{"formula": "4H-SiC", "case": "boron-on-carbon substitution (B_{C}), 4H polytype, charge 0, spin 1/2, on the quasi-cubic site of C, about C1 symmetry, nucleus: Si with 3 C at 1.89 to 1.90 Å and 1 B at 1.92 Å, 1.92 Å from the atom with the most spin, mean of 2 alike", "xc": "DD-PBE0 on HSE06 geometries", "remark": "the isotropic part lacks core polarization", "²⁹Si isotropic hyperfine coupling constant [MHz]": 18.5, "²⁹Si dipolar hyperfine coupling T (A∥ = a_iso + 2T) [MHz]": 0.32}
{"formula": "Si", "case": "substitutional germanium impurity neighboring hydrogen in an interstitial position (Ge_{Si}–Hᵢ), charge 0, spin 1/2, about C3v symmetry, nucleus: Si with 4 Si at 2.36 Å, 4.46 Å from the atom with the most spin, mean of 3 alike", "xc": "DD-PBE0 on HSE06 geometries", "remark": "this charge is never the stable one; probably depends on the cell's size; the isotropic part lacks core polarization", "²⁹Si isotropic hyperfine coupling constant [MHz]": -9.69, "²⁹Si dipolar hyperfine coupling T (A∥ = a_iso + 2T) [MHz]": -0.26}
{"formula": "beta-Si3N4", "sg": "P63/m", "case": "Al on Si's site next to interstitial H, charge -1, spin 1/2, about Cs symmetry, nucleus: Si with 4 N at 1.73 to 1.74 Å, 2.71 Å from the atom with the most spin", "xc": "HSE06", "remark": "this charge is never the stable one; the isotropic part lacks core polarization", "²⁹Si isotropic hyperfine coupling constant [MHz]": -1.80, "²⁹Si dipolar hyperfine coupling T (A∥ = a_iso + 2T) [MHz]": -0.46}
{"formula": "alpha-quartz SiO₂", "case": "tin-on-silicon substitution neighboring interstitial oxygen (Sn_{Si}–Oᵢ), charge +2, spin 1, about C1 symmetry, nucleus: Si with 4 O at 1.56 to 1.92 Å, 2.77 Å from the atom with the most spin", "xc": "DD-PBE0 on HSE06 geometries", "remark": "the isotropic part lacks core polarization", "²⁹Si isotropic hyperfine coupling constant [MHz]": -7.53, "²⁹Si dipolar hyperfine coupling T (A∥ = a_iso + 2T) [MHz]": -2.65}